First-principles data

Crystal	Symmetry	Case	Functional	Remark	Result	measured
rubidium gadolinium scandium oxide Rb2GdScO4	P2/c	-	HSE06	the magnetic order is undecided	maximum local magnetic moment 6.87 μB; magnetization 0.00 T; E(lowest non-FM order) − E(FM) -1 meV per magnetic atom	-
strontium aluminum nitride Sr3AlN3	C2/m	(001) facet	the study of adsorption in HSE06 (starting from r²SCAN+rVV10's structures)	-	HSE06-calculated oxygen adsorption energy ΔE_O 0.48 eV	-
Hg4ZnTe5	R3m	-	r²SCAN+rVV10	-	net spin moment 0.00 μB/atom	-
iridium vanadium oxide IrVO4	P21/c	-	HSE06	-	volume per atom 10.1 Å³ per atom	-
MgZnO2	Cm	-	r2SCAN	-	theoretical band gap 2.50 eV	Mg0.5Zn0.5O (alloy): band gap 4.5 eV (film)
Sc2TiN3	P-3m1	(10-12) surface	r2SCAN	-	γ_surf 1.39 J m⁻²	-
Sr3O2Te	Immm	-	r²SCAN+rVV10	-	theoretical density 4.94 g/cm3; energy above the convex hull of competing phases 31 meV per atom; atomisation energy per atom 5.00 eV/atom	-
terbium copper aluminum silicide Tb3Cu3AlSi2	Cmc21	(312) facet	r2SCAN	-	γ_surf 1.36 J m⁻²	-